{"compound": "amorphous In-Zn oxide (In:Zn = 1:2)", "system": "O atom (neighbours Zn at 1.90 Å (which has 4 O), In at 2.06 Å (5 O), In at 2.10 Å (5 O); H at 2.24 Å; 2.24 Å from the defect) at interstitial H (charge 0; as H on metal; nearest metals Zn at 2.2 Å, In at 2.5 Å, In at 2.6 Å, In at 2.9 Å and Zn at 3.0 Å)", "method": "LAK on r2SCAN geometries", "remark": "a learned potential made the glass; the structure isn't a minimum in HSE06; this form is never the stable one in HSE06", "¹⁷O a_iso [MHz]": -62.7, "smallest-magnitude ¹⁷O A-tensor principal component [MHz]": -47.6, "intermediate-magnitude principal component of the oxygen-17 hyperfine interaction [MHz]": -48.3, "largest-magnitude ¹⁷O A-tensor principal component [MHz]": -92.3}
{"compound": "isolated Zr⁰–Pt⁰ atom pair", "system": "lowest-lying state found, measured from the free-atom dissociation limit", "method": "scalar-relativistic ωB97M-V", "remark": "not checked against measurements", "pair potential V(r) at r = 0.35 Å [eV]": 10491.7, "pair potential V(r) at r = 0.4 Å [eV]": 7215.6, "pair potential V(r) at r = 0.45 Å [eV]": 5049.5, "pair potential V(r) at r = 0.5 Å [eV]": 3575.1, "pair potential V(r) at r = 0.6 Å [eV]": 1923.7, "pair potential V(r) at r = 0.7 Å [eV]": 1113.1}
{"compound": "α-quartz SiO2", "space_group": "P3221", "system": "Te on O's site, net spin 2 μB at charge +2 and 1 μB at charge +1, in a metastable form at charge +1", "method": "DD-r2SCAN", "charge-state transition level (2+/+) referenced to the VBM [eV]": 4.01, "charge-state transition level (2+/+) under the CBM [eV]": 6.57}
{"compound": "clean Si(001)-(2×1) surface, ε_xx = ε_yy = −1.5%", "system": "reaction Si2H6(g) → SiH3* + SiH3* (dissociative adsorption; the two halves go to facing atoms of two dimer rows) at whichever two nearby dimer atoms give the lowest path (bare Si and bare Si), 2.29 nm² supercell", "method": "r2SCAN+rVV10", "remark": "a state with two lone dangling bonds may have a lower, spin-polarized form", "zero-point vibrational contribution to the energy of reaction, with the separated reactants as the zero of energy and the product as the final state [eV]": 0.06}
{"compound": "clean TaC(100) surface with an adsorbed Ag_4 cluster", "system": "most stable configuration found, no reaction with the surface", "method": "RPBE", "remark": "the same calculation in r2SCAN+rVV10 missed its lab check", "energy gain per atom on clustering of isolated adatoms (positive if clustering is favorable) [eV]": 0.37, "ΔE for detaching one adatom to infinite separation on the surface [eV]": 0.85, "formation energy per atom relative to the bulk metal [eV]": 0.48, "E_b = (E_slab + n E_atom − E_cluster/slab)/n [eV]": 1.54, "ΔE of fission into supported clusters of size 2 and 2 [eV]": 0.97}
{"compound": "low-density a-InGaZnO4 (ρ = 5.24 g/cm³)", "system": "Zn atom (neighbours O at 1.91, 1.96, 2.01 and 2.08 Å; nearest metal Zn at 3.11 Å), pristine structure from quench run 4", "method": "r²SCAN", "remark": "not checked against measurements; a learned potential made the glass", "initial-state ΔBE(Zn 1s) vs. the Zn mean in the defect-free film [eV]": -0.42}
{"compound": "F/NH-terminated β-Si3N4(0001) (6.0 F/nm², 6.0 NH/nm²)", "system": "ligand transfer F* + Sn(acac)2 → acac* + SnF(acac), which hands acac to a top Si atom (originally bonded to 3 N and 1 F), 1.50 nm² supercell", "method": "transition-state theory on ωB97M-V//r2SCAN+rVV10", "remark": "r2SCAN+rVV10 missed its lab check on barriers; a lower path may exist", "log10(k/s⁻¹) from the adsorbed state at 150 °C": -9.6, "log10(k/s⁻¹) from the adsorbed state at 250 °C": -5.3, "log10(k/s⁻¹) from the adsorbed state at 350 °C": -2.3}
{"compound": "monoclinic HfO2", "space_group": "P21/c, no. 14", "system": "C incorporated on the O sublattice, charge -1, spin 1/2, on the O site with 4 Hf at a mean 2.20 Å, about C1 symmetry, nucleus: O with 4 Hf at 2.13 to 2.27 Å, 2.66 Å from the atom with the most spin", "method": "r2SCAN on HSE06 geometries", "remark": "this charge is never the stable one", "¹⁷O quadrupole coupling constant [MHz]": -0.69, "Voronoi spin population of the atom [electrons]": 0.026}
{"compound": "isolated Sc⁰–Pt⁰ atom pair", "system": "lowest-lying state found, measured from the free-atom dissociation limit", "method": "scalar-relativistic LDA", "remark": "not checked against measurements; lacks spin-orbit coupling, which matters here", "pair potential V(r) at r = 1.6 Å [eV]": 0.037, "pair potential V(r) at r = 1.8 Å [eV]": -5.106, "pair potential V(r) at r = 2 Å [eV]": -6.710}
{"compound": "gaseous SiPhCl3⁺", "system": "doublet, cation of: trichloro(phenyl)silane", "method": "ωB97X-D3(BJ)", "Hirshfeld charge of the silicon atom [e]": 0.37, "Hirshfeld charge on the phenyl ligand [e]": 0.76, "Hirshfeld charge on each Cl atom [e]": -0.03, "Hirshfeld spin population ρ_spin(Si)": 0.01, "Hirshfeld spin population on the phenyl ligand": 0.97, "integrated spin density on each Cl atom (Hirshfeld partitioning)": 0.00}
{"compound": "a-In-Zn-O (cation ratio In:Zn = 1:1)", "system": "Zn atom (neighbours O at 1.87, 1.90 and 2.03 Å; nearest metal In at 2.80 Å; 1.8 Å from the defect) at an O vacancy (charge +1; the missing O was bonded to 1 In and 2 Zn; nearest metals Zn at 1.8 Å, In at 2.0 Å, Zn at 2.3 Å, Zn at 3.4 Å and Zn at 3.5 Å)", "method": "r²SCAN", "remark": "a learned potential made the glass; this form is never the stable one in HSE06", "integrated s spin density within the atom's PAW sphere [electrons]": 0.025, "p-electron spin moment of the atom within its PAW sphere [electrons]": 0.043, "d-orbital spin population in the atom's PAW sphere [electrons]": 0.018}
{"compound": "reaction AlCpI2* → AlCpI* + I* on Al/Rh-terminated RhAl(110)", "method": "optB88-vdW//rev-vdW-DF2", "remark": "the same calculation in rev-vdW-DF2 missed its lab check; the barrier may be far too high, as the path may not begin at the reactant's lowest pose; no saddle, as the path falls straight to the products; further bonds break past the saddle", "activation energy along the proposed path, from the adsorbed reactant [eV]": 0.30, "barrier along the proposed path, relative to the gas-phase reactant [eV]": -2.66}